Simulation summary

formula	space group	case	functional	remark	specific surface energy [J/m²]
Sr₆GeN₂(0 1 0) surface	C2/m	film thickness 5.3 Å	DFT-HSE06	doubtful: it includes the strain energy of another functional's geometry	0.33
ZrPd5Zn4	P4/mmm	(110) surface, 8.5 Å film	SevenNet-0 (machine-learned potential)	-	0.97
Li2ZnSiS4	I-4	(100) surface, 8.3 Å film	DFT-r2SCAN	-	0.63
CaZn₄Al₂(1 0 1) surface	I4/mmm	film thickness 4.1 Å	DFT-PBEsol	-	1.02